Calculated properties

initially bare GaAs(110), after adsorbing 6.7 HBr per nm², 1.35 nm² cell by r²SCAN+rVV10 (remark: a rebuilt layer, which a real surface needn't reach; from a provisional projection) => initial-state average ICOHP of the back bonds to Ga left unbroken, for surface As that gains 1 added H neighbors -4.91 eV, avg. ICOHP (As–Ga back bonds, intact), after modification, surface As bound to 1 added H -5.08 eV